{"formula": "Ti6Si2C", "sg": "P-62m, hexagonal", "xc": "HSE", "calculated band-gap energy [eV]": 0.0}
{"formula": "AgAl2Te4", "sg": "P-42m", "case": "neutral Te interstitial, 28-atom cell, from the pure elements", "xc": "r2SCAN+SOC", "remark": "doubtful: it includes the strain energy of another functional's geometry", "E_form [eV]": 0.9}
{"formula": "antifluorite Mg2C", "case": "Cl on the C site, substituted fraction x = 1/16", "xc": "r2SCAN+rVV10", "remark": "doubtful", "substitutional energy [eV]": 1.7}
{"formula": "CsEuS2", "sg": "R-3m", "xc": "r²SCAN", "net magnetization [Bohr magnetons per atom]": 1.5}
{"formula": "Nb2Sr3O7", "sg": "I4/mmm, tetragonal", "case": "Ta on the Nb site, substituted fraction x = 1/4", "xc": "HSE", "density of states within about 0.4 eV of the Fermi energy [states/eV per atom]": 0.196}
{"formula": "NiMgO3", "sg": "R-3, rhombohedral", "case": "neutral vacant O site, cell size N_atoms = 40", "xc": "r²SCAN", "calculated largest energy gap near the Fermi level [eV]": 0.867, "calculated highest occupied to lowest unoccupied eigenvalue gap [eV]": 0.867}
{"formula": "Mg2LaPt", "sg": "Cmcm", "case": "(010) surface, 10.3 Å film", "xc": "PET-OMAD-S (machine-learned potential)", "specific surface energy [J/m^2]": 0.8}
{"formula": "Ga3In4As2Sb5", "sg": "P1, triclinic", "xc": "HSE", "density of states within about 0.4 eV of the Fermi energy [states/eV per atom]": 0.441}
{"formula": "HgTl2Se2", "sg": "Pbam, orthorhombic", "xc": "N12", "formation energy per atom [eV/atom]": -0.2}
{"formula": "BeB2C2", "sg": "Pmmn", "xc": "GGA-PBEsol", "calculated highest occupied to lowest unoccupied eigenvalue gap [eV]": 0.087}
{"formula": "Hg3BeTe4", "sg": "P-43m, cubic", "case": "neutral vacant Hg site, 32-atom supercell, elemental reference states", "xc": "PET-OMat-S (machine-learned potential)", "E_form [eV]": 1.0}
{"formula": "T′-CuLa2O4", "sg": "I4/mmm, tetragonal", "case": "Br on the O site (4-fold site), Br doping level: 12.5%", "xc": "HSE", "density of states within about 0.4 eV of the Fermi energy [states/eV per atom]": 0.170}
{"formula": "Zr3AgZn2", "sg": "P4/mmm", "case": "neutral Zr vacancy (8-fold site), 24-atom cell", "xc": "BEEF-vdW", "density of states within about 0.4 eV of the Fermi energy [states/eV per atom]": 0.909}
{"formula": "ordered Cs0.5Rb0.5PbBi", "sg": "Imm2, orthorhombic", "xc": "PET-OMAD-S (machine-learned potential)", "volume [Å³ per atom]": 39}
{"formula": "AsSe2", "case": "neutral vacant Se site (next to 1 As) in a sheet, supercell of 30 atoms, under selenium-rich conditions", "xc": "HSE", "remark": "doubtful: it includes the strain energy of another functional's geometry", "E_form [eV]": 0.7}
{"formula": "Au8Pd2Y", "case": "(100)-oriented film, slab thickness of about 7 Å, indexed in the ordered cell, Au atoms nearest the surface replaced with Ag", "xc": "rev-vdW-DF2", "work function Φ [eV]": 4.9}